Calculated properties

Hf₀.₅Zr₀.₅O₂:Sn (6.25 cat%) in the monoclinic P21/c phase (in-plane lattice fixed to the polar phase's (001) plane at 0% biaxial strain, most stable orientation of this phase, one Hf₁₅Zr₁₅Sn₂O₆₄ special quasirandom structure) was studied in r2SCAN+rVV10 (remark: not checked against measurements), where its smallest pseudocubic lattice constant equals 5.036 Å, its intermediate-length cell edge in the pseudocubic setting equals 5.255 Å and its longest pseudocubic axis equals 5.257 Å.
CpH/Ru(101̄1) was studied in r2SCAN+rVV10//rev-vdW-DF2 (remark: the same calculation in rev-vdW-DF2 missed its lab check; some starts fell apart, so it may be short-lived), where its adsorption energy ΔE_ads (exothermic negative) equals -3.17 eV and its E_f (vs. CH₄(g), H₂(g)) equals 3.60 eV.
gaseous BCl(OH2) (name: aquachloroboron) was studied in B2GP-PLYP-D3(BJ)//ωB97X-D3(BJ) (remark: not checked against measurements; the ion is at best metastable), where its adiabatic electron affinity (EA_a) equals 0.37 eV and its vertical detachment energy of the anion equals 0.70 eV.
An O atom (neighbours Zn at 1.91 Å (which has 3 O), In at 2.06 Å (4 O), In at 2.29 Å (6 O); 1.98 Å from the defect) with the most spin in its sphere at an O vacancy holding one H (charge 0; as H on metal; the missing O was bonded to 1 In and 2 Zn; nearest metals Zn at 1.8 Å, In at 1.9 Å, Zn at 2.1 Å, Zn at 2.5 Å and Zn at 3.2 Å) in low-density a-InGaZnO₄ (ρ = 5.24 g/cm³) was studied in HSE06 on r2SCAN geometries (remark: a learned potential made the glass; this form is never the stable one in HSE06), where its Ns↑ − Ns↓ in the atom's PAW sphere equals 0.009 electrons and its l = 1 projected spin population in the atom's PAW augmentation sphere equals 0.129 electrons.
Within RPBE-D3//r2SCAN+rVV10, CoCp2 adsorbed on bare monoclinic HfO2(-111) (not dissociated, surface concentration 0.76E14 cm-2) (remark: not checked against measurements) is found to have an adsorbate binding energy Eb (more negative = stronger binding) of -0.88 eV.
Within transition-state theory on rev-vdW-DF2//r2SCAN+rVV10, (1,3-cyclohexadiene)(p-cymene)ruthenium adsorbed on a full inhibitor layer of acetic acid (bound by AcOH + OH* → C2H3O2* + H2O; 3.4 per nm²) on amorphous SiO2 with 4.1 OH per nm² (1.45 nm² cell) (remark: not checked against measurements; one patch of a glass that a learned potential made; the slab has a lower form; with estimated vibrations) is found to have an Arrhenius parameter Ea of molecular desorption at 250 °C of 0.65 eV, a log10(k_des/s⁻¹) for molecular desorption at 150 °C of 11.2 and a log10(k_des/s⁻¹) for molecular desorption at 250 °C of 12.7.
the reaction CH3C(O)CHC(CH2)O* → CH2C(O)CHC(CH2)O* + H* on Rh(211) was studied in optB88-vdW//rev-vdW-DF2 (remark: the same calculation in rev-vdW-DF2 missed its lab check), where its energy barrier for the surface reaction from the adsorbed initial state equals 0.59 eV.
Al impurity in the Σ5 (001) twist GB of fcc Cu (one segregated atom for every 0.64 nm² of boundary) was studied in r2SCAN (remark: only its sign was checked against measurements), where its Rice-Wang change in work of separation per solute atom, solute at its most stable site on either fracture surface (negative if embrittling) equals 0.02 eV and its change in work of separation per unit area (solute at its most stable site on either fracture surface) equals 0.01 J m⁻².
N on the O site (NO) in bixbyite In₂O₃ (charge state 0, C1 symmetry) was studied in PBEsol at r2SCAN's lattice, where its mean N–In distance (defect N to 3 In neighbours) equals 2.166 Å.
Within r2SCAN + a Boltzmann size-effect model, Ta₂Be [I4/mcm] (monocrystalline with (001) top facet, current flow along [100], zero surface specularity) (remark: not checked against measurements; its bulk resistivity comes from a calculation that missed its lab check) is found to have a film resistivity ρ at t = 5 nm, T = 295 K of 50.3 μΩ-cm, a film resistivity ρ at t = 10 nm, T = 295 K of 43.0 μΩ-cm and a film resistivity ρ at t = 20 nm, T = 295 K of 39.4 μΩ-cm.
An O atom (bonded to 2 In, 1 Ga and 1 Zn; 3.52 Å from the defect) at an O vacancy (charge 0; the missing O was bonded to 2 In, 1 Ga and 1 Zn; nearest metals In at 1.7 Å, Zn at 1.9 Å, In at 2.5 Å, Ga at 2.6 Å and Zn at 3.5 Å) in amorphous In-Ga-Zn oxide (In:Ga:Zn = 4:2:3) was studied in HSE06 on r2SCAN geometries (remark: such values missed their lab check; a learned potential made the glass; it may ionize in a larger cell), where its ¹⁷O quadrupole coupling C_Q (eQV_zz/h) equals -1.42 MHz.
N trapped at a vacancy in Mo [Im-3m] (vacancies in equilibrium, under 1 bar each of NH3 and H2, if no compound forms) was studied in RPBE on rescaled r2SCAN geometries (remark: not checked against measurements), where its log₁₀ solubility of N (N/host atomic ratio) at 100 °C equals -30.2, its log₁₀ solubility of N (N/host atomic ratio) at 400 °C equals -15.8 and its log₁₀ solubility of N (N/host atomic ratio) at 800 °C equals -9.0.
Within r2SCAN + Boltzmann transport, L10 PtCd (remark: this method missed its lab check) is found to have a phonon-limited electrical resistivity along a at 295 K of 4.46 μΩ-cm, a ρph along the c axis at 295 K of 2.67 μΩ-cm and an orientationally averaged phonon-limited resistivity at 295 K of 3.64 μΩ-cm.
crystalline GaAs (F-43m) containing 6.25 B_Ga impurities per hundred Ga sites (1.4×10²¹ cm⁻³) (periodically doped with neutral impurities, r2SCAN cell parameters from before doping, excluding SOC) was studied in LAK on r2SCAN geometries (remark: not checked against measurements), where its Ec(L) − E_CBM in the undoped host equals 0.276 eV and its change in L-valley energy upon doping, measured from the conduction band edge equals 0.058 eV.
Within r2SCAN, an interstitial C atom (Cᵢ) in zinc-blende SiGe (atomically ordered alloy, net magnetization 0 μB/cell (q = 0), 1 μB/cell (q = -1)) (remark: from an extrapolated curve; such barriers missed their lab check, and real ones can be far lower) is found to have a hole capture barrier Eb (classical, CCD, initial charge state q = -1) of 0.37 eV.
Within r2SCAN, a freestanding 0.49-nm-diameter nanowire oriented along the [110] direction of RhAl [Pm3̄m] (6 atoms/cell, cell formula Al₃Rh₃) is found to have a Fermi-level density of states D(EF) after broadening (EF lying in the energy gap) of 0.0420 states/(eV atom).
Gd-substituted wurtzite Al₀.₆₇Sc₀.₃₃N (12.5% cation-site substitution) (unstressed, disorder represented by a single Al₂₆Sc₁₆Gd₆N₄₈ quasirandom cell) was studied in HSE06 (remark: not checked against measurements), where its lattice parameter a equals 3.369 Å and its lattice constant c equals 5.045 Å.
Within rev-vdW-DF2, the reaction Al(CH3)ClF* → Al(CH3)Cl* + F* on Al-terminated Al3Ti(110) is found to have a r(Al···F) of the scissile bond in the transition structure of 2.75 Å, a rigid-slab imaginary frequency at the first-order saddle point, given as a positive number of 96 cm^-1, a net Bader charge of the adsorbate at the transition state of -1.45 e and an E_ZPE(TS) − E_ZPE(IS) of -0.02 eV.
Within rev-vdW-DF2, solid Zn3(C6H12NO)3(Me)3 (C6H12NO has SMILES CC([O-])=NC(C)(C)C) (molecular crystal in the P1̄ structure, primitive cell of 2 formula units) is found to have a crystal density of 1.426 g/cm3.
The reaction Al* + 3 F* + 2 H(Me2amd)(g) → Al vacancy + AlF(Me2amd)2(g) + 2 HF(g) (Me2amd = N,N'-dimethylacetamidinate) at a top Al atom (originally bonded to 5 F) on α-AlF₃(112̄0) surface (in-plane supercell area: 1.39 nm2) was studied in RPBE//r2SCAN+rVV10 (remark: r2SCAN+rVV10 missed its lab check on which materials etch), where its overall reaction energy per atom removed equals 2.77 eV.
the gas-phase reaction GeI4 → GeI3 + I was studied in PBE0-D3(BJ), where its bond dissociation enthalpy (BDE) at 298 K equals 214.4 kJ mol⁻¹ and its reaction entropy at 298 K and 1 bar equals 155 J/(mol K).
Within PBEsol + Boltzmann transport with a constant mean free path, LiIrIn2 [Fm-3m] (r2SCAN structure) (remark: the same calculation in r2SCAN missed its lab check) is found to have a 1/(e·abs(mean RH)) at 295 K of 8.92 ×10²² cm⁻³ and a Hall mobility at 295 K normalized to a 1 nm mean free path of 0.718 cm²/(V s).
(Zn, Ta) co-doped layered hexagonal AlN with 8.33% Zn and 4.17% Ta on the cation sites, layers held flat (unstressed, disorder represented by a single Al₄₂Zn₄Ta₂N₄₈ quasirandom cell) was studied in r2SCAN (remark: not checked against measurements), where its energy relative to the wurtzite phase equals 219.7 meV per formula unit.
gaseous MgHCl (name: chlorohydridomagnesium) was studied in ωB97X-D3(BJ), where its ω_harm (mode 1 of 4, numbered by increasing wavenumber) equals 319 cm^-1, its ω_harm (mode 2 of 4, numbered by increasing wavenumber) equals 321 cm^-1, its ω_harm (mode 3 of 4, numbered by increasing wavenumber) equals 486 cm^-1 and its ω_harm (mode 4 of 4, numbered by increasing wavenumber) equals 1692 cm^-1.